We ran PBEsol on HSE06 geometries on an interstitial Ni atom in monoclinic HfO₂ (#14) (charge +3, spin 1/2, about C1 symmetry, nucleus: Hf with 7 O at 2.02 to 2.23 Å and 1 Ni at 2.56 Å, 2.56 Å from the atom with the most spin) and found that its atomic spin population (Voronoi partitioning) is -0.003 electrons.
When Cd on a lattice site in diamond cubic Si (charge 0, spin 1, about C3v symmetry, nucleus: Cd with 4 Si at 2.47 to 2.58 Å, part of the defect, 2.57 Å from the atom with the most spin) is calculated with r2SCAN on HSE06 geometries (remark: the ground state is unsure), the atomic spin population (Voronoi partitioning) is 0.216 electrons.
When Mn incorporated on the Si sublattice in 4H-SiC (4H polytype, charge +1, spin 1, on the hexagonal site of Si, about C3v symmetry, nucleus: Si with 4 C at 1.88 to 1.90 Å, 3.1 Å from the atom with the most spin, mean of 9 alike) is calculated with HSE (remark: may be spin-contaminated), the atomic spin population (Voronoi partitioning) is 0.009 electrons, the site-projected net spin of s character (PAW sphere) is 0.003 electrons, the p-projected spin magnetization within the atom's PAW sphere is 0.006 electrons and the integrated d spin density inside the atomic PAW sphere is -0.002 electrons.
We ran DD-PBE0 on HSE06 geometries on an interstitial H atom in zinc-blende Si₀.₅Ge₀.₅ (an ordered alloy, charge 0, spin 1/2, about C3v symmetry, nucleus: Si with 4 Ge at 2.40 to 2.41 Å and 1 H at 2.54 Å, 5.92 Å from the atom with the most spin, mean of 3 alike) (remark: this charge is never the stable one; probably depends on the cell's size; sensitive to the k-mesh) and found that its atomic spin population (Voronoi partitioning) is 0.014 electrons.
We ran HSE on Fe incorporated on the Si sublattice in α-quartz SiO₂ (charge 0, spin 2, about C2 symmetry, nucleus: Si with 4 O at 1.60 to 1.62 Å, 3.2 Å from the atom with the most spin, mean of 2 alike) and found that its atomic spin population (Voronoi partitioning) is 0.014 electrons, its site-projected net spin of s character (PAW sphere) is 0.004 electrons, its p-projected spin magnetization within the atom's PAW sphere is 0.007 electrons and its integrated d spin density inside the atomic PAW sphere is 0.004 electrons.
When an interstitial H atom adjacent to a N antisite on the O site in sinoite (Si₂N₂O) (charge +1, spin 1/2, about Cs symmetry, nucleus: Si with 1 O at 1.62 Å and 3 N at 1.72 to 1.73 Å, 3.84 Å from the atom with the most spin, mean of 2 alike) is calculated with HSE, the atomic spin population (Voronoi partitioning) is 0.000 electrons.
When As incorporated on the Al sublattice in sapphire (Al₂O₃) (charge -3, spin 1/2, about C1 symmetry, nucleus: Al with 6 O at 1.85 to 2.02 Å, 2.67 Å from the atom with the most spin) is calculated with DD-PBE0 on HSE06 geometries (remark: this charge is never the stable one), the atomic spin population (Voronoi partitioning) is 0.052 electrons.
We ran r2SCAN on HSE06 geometries on a single vacancy adjacent to a single vacancy in diamond-cubic Ge (at the measured lattice, charge -1, spin 1/2, about Cs symmetry, nucleus: Ge with 3 Ge at 2.47 to 2.54 Å, 4.49 Å from the atom with the most spin, mean of 2 alike) (remark: this charge is never the stable one; may be spin-contaminated) and found that its atomic spin population (Voronoi partitioning) is 0.071 electrons.
When P incorporated on the N sublattice in beta-Si₃N₄ (charge +1, spin 1/2, on the N site with 3 Si at a mean 1.73 Å, about C3h symmetry, nucleus: Si with 4 N at 1.72 to 1.74 Å, 3.97 Å from the atom with the most spin, mean of 6 alike) is calculated with HSE (remark: this charge is never the stable one), the atomic spin population (Voronoi partitioning) is 0.000 electrons.